Q: What does r2SCAN give for Al2Ga in #70?
A: The resistivity times mean free path along worst axis is 6.69 ×10⁻¹⁶ Ω m².

Task: estimate the r2SCAN result for B3CrW3 in #63.
Answer: resistivity times mean free path along worst axis 12.8 ×10⁻¹⁶ Ω m²